Simulation summary

ordered W0.25Mo0.75S2 [Imm2, orthorhombic], (010)-plane biaxial strain: -2.25%
functional: GFN1-xTB (tight binding)
remark: doubtful: it relaxed to a cell whose proportions differ from the given one's by over 8%
volume: 16.9 Å³ per atom

L12 ScAl3 [Pm-3m]
functional: PET-OMAD-S (machine-learned potential)
volume: 16.9 Å³ per atom

MgRuP2 [R3m, rhombohedral]
functional: SevenNet-0 (machine-learned potential)
remark: doubtful: it relaxed to a cell whose proportions differ from the given one's by over 8%
volume: 17.1 Å³ per atom

yttrium dicarbide [I4/mmm, tetragonal]
functional: PBEsol
volume: 10.7 Å³ per atom